Relaxed structures from a DFT study of interstitial H inside the layer in free-standing monolayer 1T-ZrSe2

They can include metastable forms and reference structures, such as a clean host or a free molecule. Learned potentials proposed many of the starting structures, and made any amorphous part.

A slab (HSe72Zr36, charge +2, net moment 1 μB), relaxed in r2SCAN+rVV10:
109
Lattice="22.7573 0 0 -11.3786 19.7084 0 0 0 19" pbc="T T F"
Se 1.958 1.124 7.913
Se 5.7 1.103 7.942
Se 9.476 1.106 7.927
Se 13.258 1.109 7.916
Se 17.001 1.139 7.874
Se 20.868 1.064 7.939
Se 0.018 4.377 7.916
Se 3.809 4.382 7.935
Se 7.587 4.382 7.943
Se 11.369 4.386 7.937
Se 15.152 4.391 7.919
Se 18.953 4.383 7.907
Se -1.893 7.667 7.902
Se 1.905 7.661 7.914
Se 5.699 7.658 7.926
Se 9.482 7.661 7.942
Se 13.265 7.665 7.929
Se 17.06 7.668 7.915
Se 0 10.948 7.903
Se 3.799 10.942 7.909
Se 7.593 10.932 7.928
Se 11.38 10.934 7.938
Se 15.167 10.948 7.927
Se -3.794 10.952 7.911
Se -5.69 14.236 7.92
Se -1.9 14.234 7.908
Se 1.895 14.231 7.893
Se 5.703 14.22 7.904
Se 9.493 14.162 7.902
Se 13.273 14.223 7.933
Se -7.578 17.529 7.935
Se -3.796 17.526 7.926
Se -0.007 17.526 7.907
Se 3.787 17.531 7.897
Se 7.624 17.534 7.935
Se 11.364 17.529 7.954
Zr 0.144 0.077 9.437
Zr 18.797 0.101 9.397
Zr 9.49 16.246 9.429
Zr 5.683 16.422 9.439
Zr 7.6 0 9.501
Zr 11.359 0.001 9.482
Zr 15.102 0 9.489
Zr -1.896 3.295 9.45
Zr 1.925 3.333 9.515
Zr 5.704 3.293 9.522
Zr 9.481 3.29 9.512
Zr 13.257 3.297 9.504
Zr 17.034 3.346 9.494
Zr -3.785 6.583 9.466
Zr -0.003 6.581 9.472
Zr 3.8 6.582 9.492
Zr 7.589 6.567 9.513
Zr 11.374 6.568 9.512
Zr 15.163 6.587 9.488
Zr 5.682 9.84 9.487
Zr 9.483 9.836 9.517
Zr 13.284 9.841 9.501
Zr -5.682 9.857 9.48
Zr -1.894 9.859 9.474
Zr 1.893 9.858 9.471
Zr -7.568 13.135 9.49
Zr -3.785 13.136 9.483
Zr -0.002 13.136 9.469
Zr 3.783 13.139 9.459
Zr 7.557 13.087 9.505
Zr 11.413 13.085 9.522
Zr -9.466 16.414 9.477
Zr -5.678 16.412 9.491
Zr -1.895 16.418 9.475
Zr 1.89 16.412 9.455
Zr -7.527 19.706 9.527
H 9.422 18.609 9.614
Se 0.004 2.197 11.04
Se 15.165 2.193 11.049
Se 18.949 2.193 11.022
Se -1.898 5.469 11.033
Se -3.786 8.758 11.043
Se 0 8.761 11.041
Se -1.889 12.044 11.044
Se 1.898 12.049 11.035
Se 0.009 15.327 11.035
Se 3.799 15.335 11.021
Se 7.582 15.321 11.03
Se 1.889 18.601 11.048
Se 5.681 18.625 11.015
Se 3.8 2.198 11.076
Se 7.593 2.185 11.078
Se 11.378 2.182 11.065
Se 1.891 5.494 11.064
Se 5.685 5.485 11.075
Se 9.483 5.475 11.08
Se 13.281 5.48 11.067
Se 17.074 5.49 11.056
Se 3.786 8.767 11.055
Se 7.575 8.761 11.072
Se 11.386 8.757 11.076
Se 15.183 8.76 11.062
Se -5.68 12.043 11.054
Se 5.671 12.043 11.056
Se 9.478 12.035 11.069
Se 13.294 12.036 11.077
Se -7.585 15.329 11.058
Se -3.784 15.325 11.052
Se 11.377 15.315 11.051
Se -9.473 18.62 11.054
Se -5.672 18.602 11.078
Se -1.888 18.604 11.059
Se 9.487 18.616 11.126

A slab (HSe72Zr36, charge +1), relaxed in r2SCAN+rVV10:
109
Lattice="22.7573 0 0 -11.3786 19.7084 0 0 0 19" pbc="T T F"
Se 1.961 1.134 7.899
Se 5.703 1.109 7.938
Se 9.483 1.109 7.937
Se 13.262 1.109 7.938
Se 17.005 1.134 7.899
Se 20.862 1.07 7.936
Se 0.019 4.38 7.914
Se 3.813 4.386 7.938
Se 15.153 4.386 7.938
Se 18.948 4.381 7.914
Se -1.896 7.665 7.901
Se 1.908 7.661 7.917
Se 5.702 7.658 7.937
Se 13.264 7.658 7.937
Se 17.058 7.662 7.917
Se -3.793 10.95 7.902
Se 0.002 10.95 7.902
Se 3.802 10.943 7.917
Se 7.592 10.93 7.938
Se 11.374 10.93 7.938
Se 15.164 10.943 7.917
Se -5.69 14.236 7.901
Se -1.896 14.236 7.902
Se 1.898 14.236 7.901
Se 5.7 14.219 7.915
Se 9.483 14.156 7.897
Se 13.266 14.22 7.915
Se -7.578 17.535 7.915
Se -3.791 17.531 7.917
Se -0.001 17.531 7.917
Se 3.787 17.535 7.915
Se 7.612 17.533 7.938
Se 11.354 17.533 7.938
Se 7.592 4.384 7.955
Se 11.374 4.383 7.955
Se 9.483 7.658 7.955
Zr 0.154 0.092 9.417
Zr 18.812 0.091 9.417
Zr -1.896 3.297 9.448
Zr 9.482 16.236 9.415
Zr -9.474 16.419 9.45
Zr 5.68 16.42 9.449
Zr 3.857 -0.002 9.514
Zr 7.603 0 9.497
Zr 11.362 0.001 9.497
Zr 15.108 0 9.513
Zr 1.927 3.341 9.513
Zr 5.706 3.295 9.526
Zr 9.483 3.29 9.526
Zr 13.259 3.295 9.525
Zr 17.038 3.341 9.512
Zr -3.786 6.583 9.468
Zr -0.006 6.583 9.468
Zr 3.801 6.585 9.497
Zr 7.591 6.567 9.526
Zr 11.375 6.568 9.526
Zr 15.165 6.585 9.497
Zr 5.68 9.838 9.497
Zr 9.482 9.836 9.526
Zr 13.286 9.839 9.497
Zr -5.683 9.859 9.469
Zr -1.896 9.86 9.468
Zr 1.891 9.858 9.469
Zr -7.57 13.14 9.468
Zr -3.787 13.137 9.468
Zr -0.004 13.137 9.468
Zr 3.779 13.139 9.468
Zr 7.551 13.083 9.514
Zr 11.415 13.082 9.514
Zr -5.682 16.412 9.469
Zr -1.896 16.419 9.469
Zr 1.889 16.412 9.468
H 9.483 18.594 9.588
Se 0.007 2.195 11.032
Se 18.959 2.196 11.031
Se -1.896 5.471 11.031
Se -3.788 8.763 11.036
Se -0.004 8.763 11.036
Se -5.684 12.048 11.036
Se -1.896 12.045 11.035
Se 1.893 12.048 11.036
Se -7.59 15.332 11.031
Se -3.792 15.325 11.036
Se 0.001 15.325 11.036
Se 3.798 15.332 11.031
Se 7.588 15.321 11.032
Se 11.378 15.321 11.032
Se -9.477 18.619 11.032
Se 5.685 18.618 11.031
Se 3.797 2.193 11.069
Se 7.59 2.18 11.081
Se 11.376 2.18 11.08
Se 15.169 2.193 11.069
Se 1.888 5.494 11.064
Se 5.682 5.483 11.081
Se 9.483 5.475 11.093
Se 13.284 5.483 11.08
Se 17.077 5.494 11.063
Se 3.781 8.768 11.059
Se 7.575 8.762 11.081
Se 11.391 8.762 11.081
Se 15.185 8.768 11.059
Se 5.669 12.043 11.064
Se 9.483 12.039 11.069
Se 13.296 12.043 11.064
Se -5.678 18.598 11.064
Se -1.896 18.6 11.059
Se 1.886 18.598 11.064
Se 9.482 18.619 11.103

A slab (HSe72Zr36, net moment 1 μB), relaxed in r2SCAN+rVV10:
109
Lattice="22.7573 0 0 -11.3786 19.7084 0 0 0 19" pbc="T T F"
H 10.324 16.911 7.71
Se 11.604 17.658 7.894
Se 0.003 10.963 8.043
Se 1.896 1.104 8.101
Se 5.683 1.102 8.098
Se 9.481 1.109 8.094
Se 13.278 1.106 8.089
Se 17.076 1.098 8.094
Se 20.862 1.093 8.091
Se 0.004 4.39 8.063
Se 3.806 4.387 8.068
Se 7.587 4.388 8.094
Se 11.377 4.39 8.087
Se 15.17 4.385 8.084
Se 18.953 4.385 8.059
Se -1.899 7.674 8.05
Se 1.905 7.673 8.052
Se 5.702 7.673 8.074
Se 9.484 7.678 8.089
Se 13.269 7.677 8.084
Se 17.059 7.671 8.059
Se -3.796 10.959 8.051
Se 3.803 10.957 8.061
Se 7.597 10.957 8.069
Se 11.376 10.972 8.095
Se 15.161 10.954 8.06
Se -5.688 14.249 8.065
Se 5.692 14.247 8.073
Se -1.895 14.255 8.054
Se 1.898 14.255 8.062
Se 9.478 14.293 8.136
Se 13.265 14.252 8.092
Se -7.587 17.531 8.102
Se -3.79 17.543 8.07
Se 0.004 17.542 8.076
Se 3.795 17.541 8.07
Se 7.626 17.502 8.136
Zr -1.916 3.326 9.618
Zr 1.913 3.325 9.629
Zr -3.796 6.589 9.622
Zr 0 6.591 9.613
Zr 3.794 6.584 9.633
Zr 15.169 6.579 9.643
Zr 5.676 9.847 9.64
Zr -5.683 9.858 9.623
Zr -1.893 9.867 9.611
Zr 1.893 9.867 9.615
Zr -7.569 13.118 9.619
Zr -3.783 13.145 9.615
Zr 0 13.146 9.616
Zr 3.782 13.144 9.622
Zr 7.558 13.092 9.632
Zr -5.656 16.435 9.631
Zr -1.893 16.434 9.636
Zr 1.874 16.433 9.641
Zr 5.625 16.44 9.632
Zr 3.798 0.014 9.677
Zr 7.589 0.016 9.664
Zr 11.377 0.014 9.659
Zr 15.167 0.019 9.666
Zr 18.957 0.017 9.671
Zr -0.007 0.114 9.711
Zr 5.695 3.296 9.662
Zr 9.482 3.295 9.659
Zr 13.271 3.296 9.654
Zr 17.061 3.298 9.652
Zr 7.588 6.578 9.657
Zr 11.377 6.576 9.654
Zr 9.487 9.857 9.666
Zr 13.273 9.858 9.653
Zr 11.38 13.139 9.672
Zr -9.396 16.376 9.711
Zr 9.339 16.352 9.837
Se -0.005 2.249 11.225
Se 3.782 2.211 11.221
Se 7.585 2.201 11.23
Se 11.38 2.201 11.223
Se 15.174 2.203 11.225
Se 18.97 2.213 11.213
Se -1.898 5.496 11.191
Se 1.889 5.499 11.196
Se 5.679 5.492 11.217
Se 9.482 5.487 11.222
Se 13.279 5.488 11.218
Se 17.074 5.492 11.201
Se -3.788 8.773 11.188
Se -0.004 8.773 11.18
Se 3.783 8.776 11.203
Se 7.575 8.772 11.214
Se 11.382 8.771 11.225
Se 15.18 8.772 11.201
Se -5.681 12.049 11.193
Se -1.896 12.049 11.181
Se 1.89 12.051 11.19
Se 5.674 12.053 11.205
Se 9.47 12.054 11.226
Se 13.288 12.053 11.214
Se -7.547 15.311 11.227
Se -3.785 15.326 11.198
Se 0.001 15.328 11.205
Se 3.784 15.328 11.205
Se 11.392 15.359 11.218
Se -9.507 18.61 11.207
Se -5.687 18.611 11.222
Se -1.896 18.613 11.218
Se 1.893 18.615 11.215
Se 5.683 18.615 11.226
Se 9.505 18.626 11.217
Se 7.523 15.304 11.29

A slab (HSe72Zr36, net moment 1 μB), relaxed in r2SCAN+rVV10:
109
Lattice="22.7573 0 0 -11.3786 19.7084 0 0 0 19" pbc="T T F"
Se 20.863 1.18 7.838
Se 7.515 17.476 7.839
Se 11.454 17.476 7.839
Se 1.887 1.088 7.905
Se 5.689 1.091 7.922
Se 9.484 1.092 7.93
Se 13.279 1.091 7.923
Se 17.083 1.088 7.905
Se -0.003 4.384 7.922
Se 3.791 4.38 7.922
Se 7.587 4.379 7.925
Se 11.381 4.379 7.926
Se 15.177 4.38 7.923
Se 18.971 4.384 7.922
Se -1.894 7.665 7.93
Se 1.9 7.665 7.929
Se 5.689 7.665 7.929
Se 9.485 7.665 7.925
Se 13.279 7.665 7.93
Se 17.068 7.665 7.929
Se -3.792 10.948 7.932
Se 0.003 10.948 7.931
Se 3.795 10.947 7.928
Se 15.174 10.947 7.93
Se 7.586 10.952 7.922
Se 11.383 10.953 7.923
Se -5.686 14.233 7.93
Se -1.895 14.235 7.932
Se 1.897 14.233 7.929
Se 5.685 14.236 7.922
Se 9.485 14.248 7.905
Se 13.283 14.235 7.924
Se -7.582 17.512 7.924
Se -3.79 17.519 7.929
Se 0 17.52 7.929
Se 3.794 17.512 7.922
H 9.485 18.612 8.892
Zr 9.483 16.495 9.406
Zr 7.652 19.671 9.405
Zr 11.317 19.67 9.406
Zr 7.583 0.003 9.495
Zr 11.385 0.003 9.495
Zr -1.893 3.3 9.515
Zr 1.886 3.27 9.477
Zr 5.685 3.28 9.482
Zr 9.485 3.285 9.489
Zr 13.286 3.28 9.483
Zr 17.084 3.27 9.478
Zr 0.008 6.57 9.489
Zr 3.794 6.563 9.495
Zr 7.587 6.569 9.489
Zr 11.381 6.569 9.49
Zr 15.174 6.563 9.495
Zr 18.961 6.57 9.489
Zr -5.689 9.852 9.499
Zr -1.895 9.853 9.494
Zr 1.9 9.853 9.498
Zr 5.696 9.856 9.494
Zr 9.485 9.861 9.482
Zr 13.272 9.856 9.495
Zr -7.584 13.133 9.49
Zr -3.79 13.138 9.494
Zr 0.002 13.138 9.494
Zr 3.796 13.132 9.488
Zr 7.593 13.156 9.478
Zr 11.376 13.156 9.48
Zr -9.466 16.414 9.516
Zr -5.683 16.427 9.49
Zr -1.895 16.426 9.499
Zr 1.893 16.428 9.488
Zr 5.675 16.415 9.516
Zr -7.602 19.704 9.479
Zr 3.813 19.703 9.477
Se -0.007 2.148 11.02
Se 18.976 2.148 11.02
Se 3.783 2.184 11.045
Se 15.185 2.183 11.044
Se 9.483 12.057 11.045
Se 7.62 15.357 11.02
Se 11.349 15.357 11.021
Se -9.522 18.627 11.021
Se 5.732 18.627 11.02
Se 7.583 2.192 11.054
Se 11.385 2.192 11.054
Se -1.894 5.479 11.061
Se 1.895 5.462 11.051
Se 5.691 5.469 11.053
Se 9.484 5.474 11.054
Se 13.277 5.469 11.054
Se 17.074 5.462 11.051
Se -3.791 8.757 11.059
Se 0.002 8.757 11.059
Se 3.798 8.758 11.057
Se 7.592 8.762 11.053
Se 11.376 8.762 11.054
Se 15.171 8.757 11.058
Se -5.689 12.045 11.059
Se -1.894 12.044 11.059
Se 1.901 12.045 11.059
Se 5.7 12.053 11.051
Se 13.268 12.053 11.052
Se -7.579 15.326 11.062
Se -3.792 15.33 11.059
Se 0.004 15.33 11.059
Se 3.791 15.326 11.061
Se -5.7 18.617 11.052
Se -1.894 18.617 11.058
Se 1.911 18.617 11.051
Se 9.484 18.614 11.162

A slab (HSe72Zr36, net moment 1 μB), relaxed in r2SCAN+rVV10:
109
Lattice="22.7573 0 0 -11.3786 19.7084 0 0 0 19" pbc="T T F"
Se 1.957 1.131 7.9
Se 5.702 1.109 7.948
Se 9.479 1.106 7.935
Se 13.261 1.109 7.932
Se 17.014 1.131 7.886
Se 20.865 1.08 7.934
Se 0.019 4.382 7.927
Se 3.811 4.384 7.948
Se 11.372 4.384 7.95
Se 15.155 4.388 7.935
Se 18.952 4.383 7.921
Se -1.895 7.666 7.916
Se 1.905 7.662 7.931
Se 5.697 7.657 7.935
Se 13.267 7.661 7.933
Se 17.062 7.666 7.929
Se -0.001 10.948 7.921
Se 3.797 10.94 7.922
Se 7.591 10.929 7.933
Se 11.376 10.931 7.938
Se 15.169 10.945 7.93
Se -3.793 10.95 7.925
Se -5.689 14.236 7.918
Se -1.899 14.235 7.921
Se 1.894 14.233 7.904
Se 5.697 14.219 7.909
Se 9.485 14.166 7.887
Se 13.271 14.221 7.924
Se -7.576 17.534 7.929
Se -3.792 17.527 7.932
Se -0.006 17.527 7.921
Se 3.784 17.533 7.908
Se 7.605 17.529 7.927
Se 11.366 17.53 7.937
Se 7.589 4.382 7.956
Se 9.482 7.657 7.951
Zr 0.145 0.085 9.426
Zr 18.822 0.083 9.416
Zr 9.481 16.252 9.417
Zr 5.682 16.422 9.446
Zr 3.849 0 9.524
Zr 7.6 0 9.507
Zr 11.365 0 9.496
Zr 15.117 0.001 9.503
Zr -1.896 3.292 9.461
Zr 1.924 3.333 9.523
Zr 5.703 3.293 9.53
Zr 9.483 3.289 9.524
Zr 13.262 3.294 9.515
Zr 17.041 3.333 9.51
Zr -3.787 6.578 9.484
Zr -0.005 6.578 9.487
Zr 3.799 6.582 9.507
Zr 7.59 6.568 9.524
Zr 11.376 6.569 9.521
Zr 15.167 6.582 9.5
Zr 5.682 9.842 9.497
Zr 9.483 9.839 9.518
Zr 13.284 9.843 9.502
Zr -5.685 9.857 9.49
Zr -1.896 9.857 9.49
Zr 1.893 9.857 9.486
Zr -7.575 13.14 9.487
Zr -3.789 13.138 9.491
Zr -0.002 13.138 9.483
Zr 3.784 13.14 9.47
Zr 7.557 13.09 9.504
Zr 11.409 13.09 9.513
Zr -9.477 16.421 9.464
Zr -5.685 16.415 9.49
Zr -1.897 16.42 9.486
Zr 1.891 16.416 9.471
H 9.489 18.604 9.588
Se 0.004 2.193 11.042
Se 18.957 2.192 11.035
Se -1.897 5.468 11.047
Se 1.898 12.049 11.047
Se -7.593 15.333 11.05
Se 0.005 15.329 11.047
Se 3.801 15.334 11.031
Se 7.584 15.323 11.028
Se 11.375 15.322 11.037
Se -9.479 18.617 11.043
Se 5.684 18.616 11.027
Se 3.799 2.194 11.081
Se 7.592 2.183 11.086
Se 11.379 2.182 11.077
Se 15.166 2.192 11.064
Se 1.891 5.49 11.083
Se 5.686 5.484 11.086
Se 9.484 5.476 11.093
Se 13.281 5.48 11.078
Se 17.073 5.487 11.075
Se -3.79 8.76 11.055
Se 0 8.762 11.055
Se 3.785 8.769 11.067
Se 7.578 8.764 11.078
Se 11.386 8.761 11.079
Se 15.181 8.764 11.068
Se -5.687 12.046 11.056
Se -1.893 12.046 11.059
Se 5.675 12.046 11.068
Se 9.48 12.038 11.066
Se 13.288 12.043 11.078
Se -3.79 15.328 11.056
Se -5.679 18.603 11.084
Se -1.892 18.603 11.066
Se 1.891 18.602 11.066
Se 9.478 18.615 11.114

A slab (HSe72Zr36, charge +1), relaxed in HSE06:
109
Lattice="22.7534 0 0 -11.3767 19.705 0 0 0 19" pbc="T T F"
Se 1.962 1.133 7.908
Se 5.704 1.107 7.947
Se 9.483 1.106 7.95
Se 17 1.133 7.917
Se 0.017 4.38 7.927
Se 3.812 4.385 7.946
Se 18.942 4.38 7.932
Se -1.897 7.664 7.919
Se 1.905 7.661 7.931
Se 5.7 7.656 7.945
Se 17.056 7.66 7.936
Se -3.792 10.947 7.923
Se -0.001 10.948 7.922
Se 3.799 10.941 7.932
Se 7.59 10.926 7.947
Se 11.373 10.925 7.948
Se 15.163 10.939 7.934
Se 9.48 14.148 7.903
Se -5.687 14.23 7.918
Se -1.896 14.231 7.923
Se 1.895 14.232 7.921
Se 5.695 14.215 7.928
Se 13.265 14.214 7.926
Se -7.574 17.53 7.926
Se -3.788 17.524 7.933
Se -0.001 17.525 7.937
Se 3.782 17.532 7.932
Se 13.26 1.107 7.955
Se 20.856 1.067 7.955
Se 7.592 4.381 7.964
Se 11.373 4.381 7.968
Se 15.151 4.384 7.954
Se 9.482 7.655 7.965
Se 13.263 7.655 7.95
Se 7.609 17.532 7.953
Se 11.35 17.532 7.95
Zr 0.163 0.096 9.43
Zr 18.802 0.093 9.436
Zr 9.479 16.221 9.42
Zr 7.603 -0.001 9.506
Zr 11.359 -0.001 9.51
Zr 15.102 -0.002 9.528
Zr -1.896 3.293 9.458
Zr 1.929 3.344 9.519
Zr 5.706 3.293 9.531
Zr 9.481 3.289 9.534
Zr 13.256 3.294 9.539
Zr 17.033 3.342 9.527
Zr -3.785 6.581 9.484
Zr -0.007 6.581 9.481
Zr 3.801 6.584 9.503
Zr 7.59 6.564 9.531
Zr 11.372 6.565 9.535
Zr 15.162 6.583 9.51
Zr 5.677 9.834 9.504
Zr 9.481 9.831 9.534
Zr 13.284 9.834 9.507
Zr -5.682 9.856 9.485
Zr -1.896 9.857 9.486
Zr 1.89 9.856 9.483
Zr -7.569 13.137 9.481
Zr -3.787 13.134 9.487
Zr -0.004 13.134 9.488
Zr 3.777 13.137 9.482
Zr 7.547 13.074 9.52
Zr 11.415 13.074 9.52
Zr -9.475 16.417 9.452
Zr -5.682 16.408 9.481
Zr -1.896 16.414 9.486
Zr 1.889 16.408 9.486
Zr 5.681 16.417 9.458
Zr -7.516 19.703 9.519
H 9.489 18.585 9.581
Se 0.011 2.196 11.039
Se 18.954 2.196 11.044
Se -1.894 5.467 11.041
Se -0.002 8.759 11.048
Se -5.686 12.045 11.049
Se 1.894 12.043 11.049
Se -7.592 15.33 11.037
Se -3.794 15.323 11.049
Se 3.8 15.328 11.042
Se 7.588 15.314 11.036
Se 11.375 15.316 11.033
Se -9.471 18.614 11.036
Se 5.681 18.613 11.043
Se 3.798 2.193 11.072
Se 7.588 2.18 11.085
Se 11.372 2.18 11.089
Se 15.164 2.193 11.08
Se 1.89 5.491 11.069
Se 5.682 5.481 11.083
Se 9.48 5.473 11.097
Se 13.279 5.482 11.089
Se 17.073 5.492 11.076
Se -3.788 8.76 11.05
Se 3.782 8.763 11.066
Se 7.574 8.758 11.084
Se 11.387 8.759 11.086
Se 15.18 8.765 11.07
Se -1.896 12.042 11.051
Se 5.67 12.038 11.071
Se 9.481 12.034 11.072
Se 13.291 12.04 11.071
Se 0 15.322 11.051
Se -5.678 18.595 11.07
Se -1.897 18.598 11.07
Se 1.884 18.595 11.077
Se 9.481 18.613 11.095

A slab (HSe72Zr36, net moment 1 μB), relaxed in HSE06:
109
Lattice="22.7534 0 0 -11.3767 19.705 0 0 0 19" pbc="T T F"
Se 1.956 1.128 7.894
Se 5.703 1.107 7.937
Se 9.481 1.104 7.93
Se 13.26 1.107 7.938
Se 17.007 1.128 7.896
Se 20.857 1.069 7.949
Se 0.016 4.377 7.921
Se 3.811 4.383 7.938
Se 7.59 4.382 7.949
Se 11.373 4.382 7.949
Se 15.151 4.384 7.938
Se 18.946 4.377 7.921
Se -1.895 7.662 7.908
Se 1.905 7.661 7.925
Se 5.698 7.659 7.932
Se 13.265 7.659 7.93
Se 17.058 7.661 7.924
Se -3.791 10.947 7.917
Se 0.002 10.947 7.917
Se 3.799 10.941 7.926
Se 7.591 10.93 7.941
Se 11.372 10.929 7.939
Se 15.165 10.941 7.925
Se -5.687 14.231 7.91
Se -1.895 14.231 7.918
Se 1.898 14.231 7.911
Se 5.698 14.218 7.924
Se 9.481 14.163 7.895
Se 13.267 14.216 7.922
Se -7.574 17.528 7.921
Se -3.788 17.522 7.925
Se -0.001 17.522 7.926
Se 3.785 17.529 7.923
Se 7.605 17.528 7.949
Se 11.36 17.526 7.944
Se 9.481 7.658 7.95
Zr 0.16 0.088 9.429
Zr 18.803 0.09 9.434
Zr 9.483 16.239 9.428
Zr 3.856 -0.001 9.511
Zr 7.601 -0.002 9.495
Zr 11.361 -0.001 9.496
Zr 15.107 0 9.513
Zr -1.895 3.287 9.457
Zr 1.928 3.336 9.511
Zr 5.704 3.292 9.518
Zr 9.481 3.288 9.516
Zr 13.258 3.293 9.517
Zr 17.035 3.337 9.511
Zr -3.785 6.575 9.476
Zr -0.005 6.575 9.476
Zr 3.8 6.581 9.496
Zr 7.589 6.566 9.517
Zr 11.374 6.566 9.517
Zr 15.163 6.582 9.495
Zr 5.681 9.839 9.498
Zr 9.481 9.836 9.52
Zr 13.283 9.839 9.496
Zr -5.683 9.854 9.479
Zr -1.895 9.854 9.48
Zr 1.893 9.854 9.48
Zr -7.573 13.137 9.477
Zr -3.788 13.134 9.481
Zr -0.001 13.134 9.481
Zr 3.784 13.138 9.478
Zr 7.555 13.084 9.514
Zr 11.409 13.083 9.513
Zr -9.475 16.417 9.456
Zr -5.683 16.411 9.477
Zr -1.895 16.415 9.48
Zr 1.892 16.411 9.479
Zr 5.685 16.419 9.459
H 9.476 18.615 9.583
Se 0.01 2.195 11.036
Se 18.952 2.198 11.038
Se -1.895 5.466 11.036
Se -3.789 8.758 11.042
Se -0.001 8.758 11.042
Se -5.685 12.042 11.043
Se -1.895 12.041 11.048
Se 1.895 12.042 11.044
Se -7.588 15.328 11.037
Se -3.791 15.323 11.043
Se 0.001 15.323 11.044
Se 3.799 15.329 11.039
Se 7.585 15.316 11.037
Se 11.38 15.316 11.036
Se -9.468 18.613 11.036
Se 5.676 18.614 11.039
Se 3.802 2.194 11.065
Se 7.589 2.181 11.072
Se 11.373 2.182 11.072
Se 15.161 2.195 11.066
Se 1.892 5.488 11.07
Se 5.684 5.48 11.073
Se 9.482 5.473 11.085
Se 13.279 5.481 11.072
Se 17.071 5.489 11.07
Se 3.783 8.763 11.059
Se 7.577 8.758 11.074
Se 11.387 8.758 11.073
Se 15.18 8.764 11.058
Se 5.674 12.039 11.073
Se 9.482 12.032 11.068
Se 13.29 12.039 11.071
Se -5.676 18.598 11.07
Se -1.896 18.598 11.058
Se 1.885 18.599 11.071
Se 9.483 18.611 11.107

A slab (HSe72Zr36, net moment 1 μB), relaxed in HSE06:
109
Lattice="22.7534 0 0 -11.3767 19.705 0 0 0 19" pbc="T T F"
Se 20.859 1.165 7.848
Se 7.524 17.48 7.846
Se 11.439 17.48 7.85
Se 1.895 1.094 7.903
Se 5.688 1.093 7.927
Se 9.481 1.094 7.933
Se 13.273 1.093 7.925
Se 17.067 1.094 7.899
Se 0.004 4.389 7.922
Se 3.791 4.379 7.927
Se 7.585 4.379 7.93
Se 11.377 4.379 7.93
Se 15.171 4.38 7.926
Se 18.959 4.389 7.921
Se -1.896 7.667 7.934
Se 1.898 7.665 7.933
Se 5.688 7.663 7.932
Se 9.481 7.663 7.93
Se 13.274 7.664 7.933
Se 17.064 7.666 7.933
Se -3.792 10.947 7.938
Se 0.001 10.947 7.938
Se 3.791 10.944 7.933
Se 7.584 10.948 7.926
Se 11.379 10.948 7.927
Se 15.171 10.945 7.934
Se -5.685 14.23 7.936
Se -1.896 14.232 7.938
Se 1.893 14.229 7.933
Se 5.682 14.223 7.921
Se 9.482 14.232 7.901
Se 13.281 14.224 7.924
Se -7.574 17.513 7.924
Se -3.789 17.516 7.934
Se -0.003 17.516 7.933
Se 3.783 17.513 7.921
H 9.482 18.61 9.192
Zr 9.481 16.46 9.394
Zr 7.621 19.684 9.392
Zr 11.342 19.684 9.397
Zr 7.582 0.002 9.495
Zr 11.38 0.002 9.494
Zr -1.896 3.297 9.489
Zr 1.887 3.276 9.483
Zr 5.684 3.281 9.486
Zr 9.481 3.284 9.492
Zr 13.278 3.281 9.484
Zr 17.075 3.276 9.481
Zr -3.795 6.57 9.491
Zr 0.004 6.57 9.491
Zr 3.793 6.564 9.494
Zr 7.585 6.568 9.492
Zr 11.377 6.568 9.492
Zr 15.169 6.564 9.494
Zr -5.689 9.852 9.5
Zr -1.896 9.853 9.498
Zr 1.898 9.852 9.5
Zr 5.692 9.853 9.494
Zr 9.481 9.858 9.485
Zr 13.27 9.853 9.495
Zr -7.584 13.132 9.493
Zr -3.791 13.136 9.499
Zr 0 13.136 9.498
Zr 3.793 13.133 9.49
Zr 7.587 13.148 9.481
Zr 11.376 13.148 9.483
Zr -9.469 16.414 9.492
Zr -5.685 16.423 9.493
Zr -1.896 16.422 9.501
Zr 1.893 16.423 9.49
Zr 5.678 16.415 9.488
Zr -7.595 19.7 9.484
Zr 3.804 19.701 9.48
Se -0.008 2.154 11.013
Se 3.783 2.184 11.044
Se 15.179 2.184 11.042
Se 18.97 2.153 11.011
Se 17.068 5.464 11.049
Se 5.696 12.049 11.05
Se 9.48 12.053 11.043
Se 7.612 15.351 11.012
Se 11.349 15.351 11.014
Se -9.516 18.621 11.015
Se 1.907 18.613 11.049
Se 5.725 18.621 11.011
Se 7.581 2.191 11.053
Se 11.381 2.191 11.052
Se -1.896 5.472 11.052
Se 1.895 5.464 11.05
Se 5.688 5.469 11.052
Se 9.481 5.474 11.054
Se 13.274 5.469 11.052
Se -3.793 8.755 11.059
Se 0.001 8.756 11.059
Se 3.796 8.756 11.056
Se 7.588 8.76 11.052
Se 11.374 8.76 11.052
Se 15.166 8.755 11.056
Se -5.69 12.042 11.059
Se -1.895 12.042 11.061
Se 1.899 12.043 11.058
Se 13.266 12.048 11.051
Se -7.585 15.327 11.054
Se -3.793 15.328 11.06
Se 0.003 15.328 11.058
Se 3.795 15.327 11.051
Se -5.697 18.613 11.052
Se -1.895 18.614 11.056
Se 9.48 18.61 11.154
